{"compound": "methylated amorphous SiO2 with 2.8 Si-CH3/nm² and 1.4 OH/nm² (model of SiOCH)", "system": "reaction O-H* + MoO2Cl2 → O-MoO2Cl* + HCl at a full inhibitor layer of acetic acid (bound by AcOH + OH* → C2H3O2* + H2O; 0.7 per nm²), 1.45 nm² surface unit cell, gas-phase pressure of 10 Pa", "method": "transition-state theory on rev-vdW-DF2//r²SCAN+rVV10", "remark": "not checked against measurements; one patch of a glass that a learned potential made; the slab may have a lower form; with estimated vibrations", "log10 of the net rate per site in s⁻¹, ignoring competing reactions (250 °C)": -6.8, "log10 of the net rate per site in s⁻¹, ignoring competing reactions (400 °C)": -5.3, "log10 of the net rate per site in s⁻¹, ignoring competing reactions (550 °C)": -4.3}
{"compound": "amorphous TiO2 with 4.1 OH/nm²", "system": "reaction [C4H9S]* + TiCl4 → Cl* + [C4H9S]TiCl3 at a full inhibitor layer of butanethiol (bound by BuSH + OH* → C4H9S* + H2O; 2.7 per nm²), 1.46 nm² surface unit cell, gas-phase pressure of 10 Pa", "method": "transition-state theory on HSE06-D3(BJ)//r²SCAN+rVV10", "remark": "not checked against measurements; in the adsorbed product the ligand only bridges to the surface; no saddle was found; one patch of a glass that a learned potential made; the products lie above the transition state; with estimated vibrations", "log10 of the net rate per site in s⁻¹, ignoring competing reactions (150 °C)": -6.5, "log10 of the net rate per site in s⁻¹, ignoring competing reactions (250 °C)": -2.2, "log10 of the net rate per site in s⁻¹, ignoring competing reactions (350 °C)": 1.3}
{"compound": "amorphous HfO2 with 6.7 OH per nm²", "system": "reaction O-H* + HfCp(NMe2)3 → O-Hf(C5H5)(NMe2)2* + HNMe2 (HfCp(NMe2)3 = (cyclopentadienyl)tris(dimethylamido)hafnium) at a full inhibitor layer of hexanethiol (bound by HexSH + OH* → C6H13S* + H2O; 4.2 per nm²), less one molecule per cell,, 1.19 nm² cell, gas at 10 Pa", "method": "transition-state theory on rev-vdW-DF2//r²SCAN+rVV10", "remark": "not checked against measurements; a surface atom is drawn up, over an unknown barrier; an unconfirmed saddle; one patch of a glass that a learned potential made; with estimated vibrations", "log10 of the net rate per site in s⁻¹, ignoring competing reactions (150 °C)": -20.4, "log10 of the net rate per site in s⁻¹, ignoring competing reactions (250 °C)": -17.8, "log10 of the net rate per site in s⁻¹, ignoring competing reactions (350 °C)": -16.1}
{"compound": "bare Ru(0001) slab", "system": "reaction [C5HF6O2]* + Hf(NMe2)4 → NMe2* + [C5HF6O2]Hf(NMe2)3* (Hf(NMe2)4 = tetrakis(dimethylamido)hafnium) at a full inhibitor layer of hexafluoroacetylacetone (enol) (bound by Hhfac → C5HO2F6* + ½ H2; 2.5 per nm²), 1.57 nm² surface unit cell, gas-phase pressure of 10 Pa", "method": "transition-state theory on r²SCAN+rVV10", "remark": "not checked against measurements; from a constrained structure, not a true saddle; the final products' energy is unknown; with estimated vibrations", "log10 of the net rate per site in s⁻¹, ignoring competing reactions (150 °C)": -31.4, "log10 of the net rate per site in s⁻¹, ignoring competing reactions (250 °C)": -26.7, "log10 of the net rate per site in s⁻¹, ignoring competing reactions (350 °C)": -23.4}
{"compound": "bare Cu(111) slab", "system": "reaction [CH3S]* + Ru(EtCp)2 → EtCp* + [CH3S]Ru(EtCp)* (Ru(EtCp)2 = bis(ethylcyclopentadienyl)ruthenium) at a full inhibitor layer of methanethiol (bound by MeSH → CH3S* + ½ H2; 6.1 per nm²), 1.48 nm² surface unit cell, gas-phase pressure of 10 Pa", "method": "transition-state theory on optB88-vdW//r²SCAN+rVV10", "remark": "not checked against measurements; a lower path may exist; a product has no bond to the surface, and might desorb; from a constrained structure, not a true saddle; the product can fall back, so it assumes a further step that takes 1 s; the separated products may be too high; with estimated vibrations", "log10 of the net rate per site in s⁻¹, ignoring competing reactions (150 °C)": -19.6, "log10 of the net rate per site in s⁻¹, ignoring competing reactions (250 °C)": -18.4, "log10 of the net rate per site in s⁻¹, ignoring competing reactions (350 °C)": -17.4}
{"compound": "amorphous Al2O3 with 7.2 OH per nm²", "system": "reaction [CHO2]* + MoO2Cl2 → Cl* + [CHO2]MoO2Cl* at a full inhibitor layer of HCOOH (bound by HCOOH + OH* → CHO2* + H2O; 4.5 per nm²), less one molecule per cell,, 1.11 nm² cell, gas at 10 Pa", "method": "transition-state theory on optB88-vdW//r²SCAN+rVV10", "remark": "not checked against measurements; one patch of a glass that a learned potential made; other bonds change too; the product can fall back, so it assumes a further step that takes 1 s; the slab has a lower form; with estimated vibrations", "log10 of the net rate per site in s⁻¹, ignoring competing reactions (250 °C)": -10.0, "log10 of the net rate per site in s⁻¹, ignoring competing reactions (400 °C)": -10.8, "log10 of the net rate per site in s⁻¹, ignoring competing reactions (550 °C)": -11.2}
{"compound": "bare W(110) slab", "system": "reaction Hhfac → C5HF6O2* + H* (by C-H scission; Hhfac = hexafluoroacetylacetone (enol)), 1.13 nm² surface unit cell, gas-phase pressure of 10 Pa", "method": "transition-state theory on r²SCAN+rVV10", "remark": "this method missed its lab check on sticking probabilities; assumes that the H is carried off; with estimated vibrations", "log10 of the net rate per site in s⁻¹, ignoring competing reactions (150 °C)": 0.9, "log10 of the net rate per site in s⁻¹, ignoring competing reactions (250 °C)": 3.3, "log10 of the net rate per site in s⁻¹, ignoring competing reactions (350 °C)": 4.1, "log10 of the net rate per site in s⁻¹, ignoring competing reactions (450 °C)": 4.1}
{"compound": "clean (100) surface of TiN", "system": "reaction MoCl5 → MoCl5* (between the inhibitors) at a full inhibitor layer of benzotriazole (bound by benzotriazole → C6H4N3* + ½ H2; 5.0 per nm²), less one molecule per cell,, 1.78 nm² surface unit cell, gas-phase pressure of 10 Pa", "method": "transition-state theory on rev-vdW-DF2//r²SCAN+rVV10", "remark": "not checked against measurements; from a constrained structure, not a true saddle; its electronic state is in doubt; the adsorbed precursor is ionized, so this holds only at about one per cell; the product can fall back, so it assumes a further step that takes 1 s; the top may be a constrained point on the way into the layer; with estimated vibrations", "log10 of the net rate per site in s⁻¹, ignoring competing reactions (250 °C)": -9.7, "log10 of the net rate per site in s⁻¹, ignoring competing reactions (400 °C)": -9.8, "log10 of the net rate per site in s⁻¹, ignoring competing reactions (550 °C)": -10.7}
{"compound": "NH2/NH-terminated amorphous Si3N4 (4.3 NH2/nm², 4.3 NH/nm²)", "system": "reaction RuO4 → RuO4* (in which the surface's Si-N bond parts) at a full inhibitor layer of benzenethiol (bound by PhSH + NH2* → C6H5S* + NH3; 3.4 per nm²), less one molecule per cell,, 1.16 nm² surface unit cell, gas-phase pressure of 10 Pa", "method": "transition-state theory on optB88-vdW//r²SCAN+rVV10", "remark": "not checked against measurements; a higher saddle may lie on the way; from a constrained structure, not a true saddle; its edge-sharing tetrahedra may be unusually reactive; one patch of a glass that a learned potential made; other bonds change too; the product can fall back, so it assumes a further step that takes 1 s; the slab has a lower form; with estimated vibrations", "log10 of the net rate per site in s⁻¹, ignoring competing reactions (150 °C)": -25.8, "log10 of the net rate per site in s⁻¹, ignoring competing reactions (250 °C)": -20.8, "log10 of the net rate per site in s⁻¹, ignoring competing reactions (350 °C)": -18.8}
{"compound": "bare Mo(110) slab", "system": "reaction Mo(cht)(CO)3 → Mo(cht)(CO)2* + CO* (Mo(cht)(CO)3 = tricarbonyl(cycloheptatriene)molybdenum) at a full inhibitor layer of butylphosphonic acid (bound by BuPO3H2 → PC4H10O3* + ½ H2; 5.9 per nm²), 1.54 nm² surface unit cell, gas-phase pressure of 10 Pa", "method": "transition-state theory on r²SCAN+rVV10", "remark": "not checked against measurements; a structure isn't fully relaxed; a surface atom is drawn up, over an unknown barrier; from a constrained structure, not a true saddle; the final products' energy is unknown; with estimated vibrations", "log10 of the net rate per site in s⁻¹, ignoring competing reactions (150 °C)": -71.1, "log10 of the net rate per site in s⁻¹, ignoring competing reactions (250 °C)": -58.4, "log10 of the net rate per site in s⁻¹, ignoring competing reactions (350 °C)": -49.7}
{"compound": "amorphous WO3 with 4.1 OH/nm² (model of the native oxide on W)", "system": "reaction O-H* + MoOCl4 → O-MoCl4(OH)*, 1.46 nm² surface unit cell, gas-phase pressure of 10 Pa", "method": "transition-state theory on HSE06-D3(BJ)//r²SCAN+rVV10", "remark": "r2SCAN+rVV10 missed its lab check on sticking probabilities; one patch of a glass that a learned potential made; other bonds change too; the product can fall back, so it assumes a further step that takes 1 s; the saddle may be that of another motion; with estimated vibrations", "log10 of the net rate per site in s⁻¹, ignoring competing reactions (150 °C)": -10.6, "log10 of the net rate per site in s⁻¹, ignoring competing reactions (250 °C)": -11.2, "log10 of the net rate per site in s⁻¹, ignoring competing reactions (350 °C)": -11.7, "log10 of the net rate per site in s⁻¹, ignoring competing reactions (450 °C)": -12.1}